We ran DFT (r2SCAN) on CaCu₃La₂ (space group No. 123) and found that its electrons per atom (filled shells, La 5d) is 2.5, its band centre from the Fermi level (filled shells, La 5d) is -1.90 eV, its electrons per atom (filled shells, La 4f) is 0.2, its band centre from the Fermi level (filled shells, La 4f) is -1.50 eV, its electrons per atom (filled shells, Cu 3d) is 9.7 and its band centre from the Fermi level (filled shells, Cu 3d) is -2.98 eV. When Ba₂Se₄SnSr (space group No. 10) is calculated with r2SCAN+rVV10, the electrons per atom (filled shells, Ba 5p) is 6.0, the band centre from the valence band top (filled shells, Ba 5p) is -12.60 eV, the electrons per atom (filled shells, Sn 5s) is 1.9, the band centre from the valence band top (filled shells, Sn 5s) is -5.22 eV, the electrons per atom (filled shells, Sn 5p) is 1.7 and the electrons per atom (filled shells, Se 4p) is 5.2. When CuFeNb₆ (space group No. 139) is calculated with DFT (r2SCAN), the electrons per atom (filled shells, Nb 4d) is 4.3, the band centre from the Fermi level (filled shells, Nb 4d) is -1.94 eV, the electrons per atom (filled shells, Fe 3d) is 6.7, the band centre from the Fermi level (filled shells, Fe 3d) is -2.28 eV, the electrons per atom (filled shells, Cu 3d) is 9.6 and the band centre from the Fermi level (filled shells, Cu 3d) is -3.44 eV. We ran DFT (r2SCAN) on Fe5Sn (space group P-3m1) and found that its electrons per atom (filled shells, Fe 3d) is 6.8, its band centre from the Fermi level (filled shells, Fe 3d) is -2.61 eV, its electrons per atom (filled shells, Sn 5s) is 1.4, its band centre from the Fermi level (filled shells, Sn 5s) is -8.86 eV, its electrons per atom (filled shells, Sn 5p) is 3.4 and its band centre from the Fermi level (filled shells, Sn 5p) is -4.30 eV. We ran DFT (r2SCAN) on La₃Sc₂Zn₃ (space group No. 71) and found that its electrons per atom (filled shells, La 5d) is 2.7, its band centre from the Fermi level (filled shells, La 5d) is -1.49 eV, its electrons per atom (filled shells, La 4f) is 0.2, its band centre from the Fermi level (filled shells, La 4f) is -0.85 eV, its electrons per atom (filled shells, Sc 3d) is 1.8 and its band centre from the Fermi level (filled shells, Sc 3d) is -0.91 eV. We ran DFT (r2SCAN) on Mg2FeIr5Si2 (space group P4/mbm) and found that its electrons per atom (filled shells, Fe 3d) is 6.4, its band centre from the Fermi level (filled shells, Fe 3d) is -4.00 eV, its electrons per atom (filled shells, Ir 5d) is 8.3, its band centre from the Fermi level (filled shells, Ir 5d) is -3.18 eV, its electrons per atom (filled shells, Si 3p) is 2.9 and its band centre from the Fermi level (filled shells, Si 3p) is -5.37 eV. We ran DFT (r2SCAN) on La3GaSi (space group P21/m) and found that its electrons per atom (filled shells, Ga 4p) is 2.1, its band centre from the Fermi level (filled shells, Ga 4p) is -1.48 eV, its electrons per atom (filled shells, Si 3p) is 2.8 and its band centre from the Fermi level (filled shells, Si 3p) is -1.99 eV. We ran DFT (r2SCAN) on La2GeSi2 (space group C2/m) and found that its electrons per atom (filled shells, La 5d) is 2.2, its band centre from the Fermi level (filled shells, La 5d) is -2.17 eV, its electrons per atom (filled shells, La 4f) is 0.2, its band centre from the Fermi level (filled shells, La 4f) is -1.56 eV, its electrons per atom (filled shells, Ge 4s) is 1.3 and its band centre from the Fermi level (filled shells, Ge 4s) is -8.87 eV. When Cd₄STe₃ (space group No. 25) is calculated with r2SCAN+rVV10, the electrons per atom (filled shells, Cd 4d) is 10, the band centre from the valence band top (filled shells, Cd 4d) is -8.33 eV, the electrons per atom (filled shells, Te 5s) is 1.9, the band centre from the valence band top (filled shells, Te 5s) is -10.79 eV, the electrons per atom (filled shells, Te 5p) is 5.1 and the band centre from the valence band top (filled shells, Te 5p) is -1.99 eV. We ran DFT (r2SCAN) on Co₂MnY₂ (space group No. 71) and found that its electrons per atom (filled shells, Y 4d) is 2.2, its band centre from the Fermi level (filled shells, Y 4d) is -1.91 eV, its electrons per atom (filled shells, Mn 3d) is 5.6, its band centre from the Fermi level (filled shells, Mn 3d) is -2.54 eV, its electrons per atom (filled shells, Co 3d) is 7.9 and its band centre from the Fermi level (filled shells, Co 3d) is -1.79 eV. When AlCo₄S₈ (space group No. 216) is calculated with DFT (r2SCAN), the electrons per atom (filled shells, Co 3d) is 7.6, the band centre from the Fermi level (filled shells, Co 3d) is -1.62 eV, the electrons per atom (filled shells, Al 3p) is 1.6, the electrons per atom (filled shells, S 3p) is 4.5 and the band centre from the Fermi level (filled shells, S 3p) is -3.47 eV. When Np₂S₆Tl₃U (space group No. 12) is calculated with r2SCAN+rVV10, the electrons per atom (filled shells, Np 6d) is 1.9, the electrons per atom (filled shells, Np 5f) is 4.2, the band centre from the valence band top (filled shells, Np 5f) is -1.06 eV, the electrons per atom (filled shells, S 3p) is 4.5 and the band centre from the valence band top (filled shells, S 3p) is -3.81 eV. When AgAs₂BaLi (space group No. 119) is calculated with DFT (r2SCAN), the electrons per atom (filled shells, As 4p) is 4.3 and the band centre from the Fermi level (filled shells, As 4p) is -3.08 eV. When GaSc₂Zn₃ (space group No. 69) is calculated with DFT (r2SCAN), the electrons per atom (filled shells, Sc 3d) is 2.1, the band centre from the Fermi level (filled shells, Sc 3d) is -1.69 eV, the electrons per atom (filled shells, Zn 3d) is 9.9, the band centre from the Fermi level (filled shells, Zn 3d) is -7.41 eV, the electrons per atom (filled shells, Ga 4s) is 1.4 and the band centre from the Fermi level (filled shells, Ga 4s) is -6.76 eV. We ran r2SCAN+rVV10 on Ag₃CsSm₂Te₅ (space group No. 63) and found that its electrons per atom (filled shells, Cs 5p) is 6.0, its band centre from the valence band top (filled shells, Cs 5p) is -8.70 eV, its electrons per atom (filled shells, Ag 4d) is 9.9, its band centre from the valence band top (filled shells, Ag 4d) is -4.33 eV, its electrons per atom (filled shells, Sm 5d) is 2.0 and its electrons per atom (filled shells, Te 5s) is 1.8. When MnZn₆ (space group No. 166) is calculated with DFT (r2SCAN), the electrons per atom (filled shells, Mn 3d) is 5.9, the band centre from the Fermi level (filled shells, Mn 3d) is -2.98 eV, the electrons per atom (filled shells, Zn 3d) is 10 and the band centre from the Fermi level (filled shells, Zn 3d) is -7.72 eV. When BaMnSnS4 (space group Fdd2) is calculated with r2SCAN+rVV10, the electrons per atom (filled shells, Ba 5p) is 6.0, the band centre from the valence band top (filled shells, Ba 5p) is -12.08 eV, the electrons per atom (filled shells, Mn 3d) is 5.3, the band centre from the valence band top (filled shells, Mn 3d) is -2.24 eV, the electrons per atom (filled shells, Sn 5s) is 1.2 and the band centre from the valence band top (filled shells, Sn 5s) is -8.44 eV. We ran r2SCAN+U on Zn2WMoO6 (space group P21/c) and found that its electrons per atom (filled shells, O 2p) is 5.1 and its band centre from the valence band top (filled shells, O 2p) is -4.52 eV. When Mg2Pd5ZnSi2 (space group P4/mbm) is calculated with DFT (r2SCAN), the electrons per atom (filled shells, Pd 4d) is 9.4, the band centre from the Fermi level (filled shells, Pd 4d) is -3.77 eV, the electrons per atom (filled shells, Zn 3d) is 10, the band centre from the Fermi level (filled shells, Zn 3d) is -7.43 eV, the electrons per atom (filled shells, Si 3p) is 3.1 and the band centre from the Fermi level (filled shells, Si 3p) is -4.46 eV. We ran r2SCAN+rVV10 on Cl₆CsNaRh (space group No. 149) and found that its electrons per atom (filled shells, Cs 5p) is 6.0, its band centre from the valence band top (filled shells, Cs 5p) is -6.57 eV, its electrons per atom (filled shells, Rh 4d) is 7.3, its band centre from the valence band top (filled shells, Rh 4d) is -2.92 eV, its electrons per atom (filled shells, Cl 3p) is 5.4 and its band centre from the valence band top (filled shells, Cl 3p) is -1.83 eV. When Ca₂Rh₅Sn₄ (space group No. 69) is calculated with DFT (r2SCAN), the electrons per atom (filled shells, Rh 4d) is 8.6, the band centre from the Fermi level (filled shells, Rh 4d) is -2.29 eV, the electrons per atom (filled shells, Sn 5s) is 1.4, the band centre from the Fermi level (filled shells, Sn 5s) is -7.98 eV, the electrons per atom (filled shells, Sn 5p) is 2.7 and the band centre from the Fermi level (filled shells, Sn 5p) is -3.33 eV. We ran DFT (r2SCAN) on Sc₅Si₃ (space group No. 140) and found that its electrons per atom (filled shells, Sc 3d) is 1.9, its band centre from the Fermi level (filled shells, Sc 3d) is -1.70 eV, its electrons per atom (filled shells, Si 3p) is 3.4 and its band centre from the Fermi level (filled shells, Si 3p) is -2.55 eV. When Li4CrTi3S8 (space group Cm) is calculated with DFT (r2SCAN), the electrons per atom (filled shells, Cr 3d) is 4.7, the band centre from the valence band top (filled shells, Cr 3d) is -3.41 eV, the electrons per atom (filled shells, Ti 3d) is 2.7, the band centre from the valence band top (filled shells, Ti 3d) is -2.91 eV, the electrons per atom (filled shells, S 3p) is 4.9 and the band centre from the valence band top (filled shells, S 3p) is -3.90 eV. We ran r2SCAN+rVV10 on C14H11ClN2O (space group P-1) and found that its electrons per atom (filled shells, C 2p) is 2.7, its band centre from the valence band top (filled shells, C 2p) is -5.02 eV, its electrons per atom (filled shells, H 1s) is 0.6, its band centre from the valence band top (filled shells, H 1s) is -6.41 eV, its electrons per atom (filled shells, O 2p) is 4.7 and its band centre from the valence band top (filled shells, O 2p) is -4.30 eV. We ran DFT (r2SCAN) on Al₂Ni₄Ti₃ (space group No. 164) and found that its electrons per atom (filled shells, Ti 3d) is 3.0, its band centre from the Fermi level (filled shells, Ti 3d) is -2.24 eV, its electrons per atom (filled shells, Ni 3d) is 8.8, its band centre from the Fermi level (filled shells, Ni 3d) is -2.41 eV, its electrons per atom (filled shells, Al 3p) is 2.7 and its band centre from the Fermi level (filled shells, Al 3p) is -3.37 eV. We ran DFT (r2SCAN) on Ba₂GePd₂ (space group No. 43) and found that its electrons per atom (filled shells, Ba 5p) is 6.0, its band centre from the Fermi level (filled shells, Ba 5p) is -14.29 eV, its electrons per atom (filled shells, Pd 4d) is 9.5, its band centre from the Fermi level (filled shells, Pd 4d) is -3.17 eV, its electrons per atom (filled shells, Ge 4s) is 1.6 and its band centre from the Fermi level (filled shells, Ge 4s) is -8.64 eV. When AuLa₂Sn₃ (space group No. 69) is calculated with DFT (r2SCAN), the electrons per atom (filled shells, La 5d) is 2.2, the band centre from the Fermi level (filled shells, La 5d) is -2.09 eV, the electrons per atom (filled shells, La 4f) is 0.1, the band centre from the Fermi level (filled shells, La 4f) is -1.67 eV, the electrons per atom (filled shells, Au 5d) is 9.6 and the band centre from the Fermi level (filled shells, Au 5d) is -5.16 eV. When Br₈Ge₃Pb (space group No. 166) is calculated with r2SCAN+rVV10, the electrons per atom (filled shells, Pb 6s) is 2.0, the band centre from the valence band top (filled shells, Pb 6s) is -6.56 eV, the electrons per atom (filled shells, Pb 6p) is 1.4, the electrons per atom (filled shells, Ge 4s) is 2.0, the band centre from the valence band top (filled shells, Ge 4s) is -6.06 eV and the electrons per atom (filled shells, Ge 4p) is 1.6. When Ag₆La₅Sr (space group No. 65) is calculated with DFT (r2SCAN), the electrons per atom (filled shells, La 5d) is 2.3, the band centre from the Fermi level (filled shells, La 5d) is -1.67 eV, the electrons per atom (filled shells, La 4f) is 0.1, the band centre from the Fermi level (filled shells, La 4f) is -1.54 eV, the electrons per atom (filled shells, Ag 4d) is 9.7 and the band centre from the Fermi level (filled shells, Ag 4d) is -5.02 eV. We ran DFT (r2SCAN) on CoRhSb₆ (space group No. 12) and found that its electrons per atom (filled shells, Sb 5p) is 3.3 and its band centre from the valence band top (filled shells, Sb 5p) is -3.49 eV. We ran DFT (r2SCAN) on Ba4ZnO (space group Cmcm) and found that its electrons per atom (filled shells, Ba 5p) is 5.9, its band centre from the Fermi level (filled shells, Ba 5p) is -14.44 eV, its electrons per atom (filled shells, Zn 3d) is 10, its band centre from the Fermi level (filled shells, Zn 3d) is -7.17 eV, its electrons per atom (filled shells, O 2p) is 5.3 and its band centre from the Fermi level (filled shells, O 2p) is -4.05 eV. We ran DFT (r2SCAN) on AlCrGd₃S₇ (space group No. 1) and found that its electrons per atom (filled shells, Gd 5d) is 1.8, its electrons per atom (filled shells, Gd 4f) is 7.1, its band centre from the valence band top (filled shells, Gd 4f) is -6.10 eV, its electrons per atom (filled shells, Al 3p) is 1.6, its electrons per atom (filled shells, Cr 3d) is 4.8 and its band centre from the valence band top (filled shells, Cr 3d) is -2.54 eV.